Computed values

According to DFT (r2SCAN), tetragonal Zr4Pt [I4/mmm, No. 139] has a field gradient Vzz (Pt) of -22.7 ×10²¹ V/m² and a field gradient's asymmetry (Pt) of 0.00. According to DFT (r2SCAN), CuMg14NiO16 [Pmmm] has a Curie Weiss temperature of -242 K. At the r²SCAN + SOC level, rhombohedral Ca3Ni8Ag [R3m, No. 160] shows a magnetic anisotropy constant of 0.088 MJ/m³ and a magnetic anisotropy energy of 0.012 meV per magnetic atom. According to r²SCAN + SOC, tetragonal MoNi12Sb3 [P4/mmm, No. 123] has a magnetic anisotropy constant of 0.054 MJ/m³ and a magnetic anisotropy energy of 0.0095 meV per magnetic atom. In experiments on Co on C (graphite), the work of adhesion is 3.2 J/m² (1773 K, liquid metal, contact angle). At the r²SCAN+rVV10 level, cobalt(0001) bonded to carbon(0001) (graphite type) (remark: this method failed its lab check) shows a work of separation of 0.50 J/m² and a work of adhesion (at most twice the metal's surface energy) of 0.50 J/m². According to DFT (r2SCAN), Be2TeSe [P-4m2] (remark: signs depend on the cell's orientation) has a Pockels coefficient (r51) of 0.36 pm/V and a Pockels coefficient (r13) of 0.26 pm/V. At the DFT (r2SCAN) level, Sr2IrO3 [Immm] shows a quadrupole coupling size (Ir) of 151 MHz and a highest NQR line (Ir) of 75.4 MHz. According to DFT (r2SCAN), cubic CsMn(CN)3 [Fm-3m, No. 225] has an electrons per atom (filled shells, Cs 5p) of 6.0, a band centre from the Fermi level (filled shells, Cs 5p) of -9.15 eV, an electrons per atom (filled shells, Mn 3d) of 5.6, a band centre from the Fermi level (filled shells, Mn 3d) of -2.83 eV, an electrons per atom (filled shells, C 2p) of 2.5 and a band centre from the Fermi level (filled shells, C 2p) of -5.32 eV.